Computed values

Al5Sb3Te3 in Pmm2 by HSE06 → theoretical band gap 1.48 eV
BaTeS3 in Pnma by r2SCAN+rVV10 → theoretical band gap 2.12 eV